Computed values

the reaction Rh(acac)(CO)2* → Rh(CH3C(O)CHC(CH2)O)(CO)2* + H* on Rh(211) precovered with 7.9 NH per nm², 1.78 nm² cell, acac: acetylacetonate / rev-vdW-DF2 (remark: this method missed its lab check on clean surfaces' barriers) / E_TS − E_IS, with the adsorbed reactant as initial state: 1.45 eV / apparent activation energy relative to the gas-phase reactant: -0.38 eV
reaction MoHCp(CO)3* + H* → MoH(CO)3* + CpH* on Mo(110) precovered with 11.4 H per nm², cell cross-section 1.75 nm^2 / rev-vdW-DF2 (remark: this method missed its lab check on clean surfaces' barriers; it may split as it lands; the barrier may be far too high, as the path may not begin at the reactant's lowest pose; the path's real top is probably higher; only an estimate, as no saddle converged) / transition-state energy relative to the separately adsorbed reactants: 4.17 eV
zinc-blende SiGe (F-43m), Ir on Si's site, an ordered alloy, charge 0, spin 1/2, about C3v symmetry, nucleus: Ge with 4 Si at 2.40 to 2.41 Å, 6.13 Å from the atom with the most spin, mean of 3 alike / r2SCAN on HSE06 geometries / ∫(ρ↑ − ρ↓) dV over the atom's Voronoi cell: 0.017 electrons
alpha-gallium mononitride, B_Ga-N_i complex, charge -1, Cs symmetry, local vibrational mode: the 9th highest of 10, in a phonon gap / r2SCAN / mode kinetic energy fraction on N at 1.65 Å from the defect's B: 0.43 / normalised kinetic energy distribution (KED) weight in the mode for a neighbouring N atom 1.48 Å away from the defect's N: 0.09 / kinetic energy distribution (KED) fraction for the B atom in the defect: 0.08 / squared amplitude of the normalized mass-weighted eigenvector on a N atom close to the defect: 0.06 / mode kinetic energy fraction on N at 1.69 Å from the defect's B: 0.05 / mode kinetic energy fraction on N at 1.70 Å from the defect's B: 0.04